Calculated properties

orthorhombic ScMg2Al (Cmcm) was studied in DFT (r2SCAN), where its mean Bader basin volume (Sc) equals 14.7 Å³, its mean Bader basin volume (Mg) equals 9.8 Å³ and its mean Bader basin volume (Al) equals 44.8 Å³. orthorhombic Li2PtS2 (Immm) was studied in r²SCAN + spin-orbit coupling, where its r2SCAN gap with the coupling equals 0.87 eV.